DFT results

Q: What does DFT-PBEsol give for tetragonal ordered Mg0.5Cd0.5SiAs2 in I-4?
A: The E_form is -0.19 eV per atom.